Calculated properties

Calculations on Hf incorporated on the Nb sublattice (Hf$_\text{Nb}$) (8-fold site) in Ru$_{7}$Nb$_{6}$Ta (space group P$\bar{1}$) (1 in 12) with PET-OMAD-S (machine-learned potential) yield a substitution energy of -0.93 eV.

Calculations on SnRaLi$_{2}$Se$_{4}$ (space group I$\bar{4}$2m) with HSE06 yield a volume of 28.1 Å3/atom.

Calculations on an ultrathin sheet of PbInClI$_{2}$ (space group Cmcm) (1 layer) with rVV10 yield an ionization potential (IP) of 5.56 eV.

Calculations on an ultrathin sheet of TiPt$_{3}$TeSe$_{7}$ (space group Cm) (1 layer) with HSEsol (remark: doubtful) yield an ionization potential (IP) of 5.88 eV.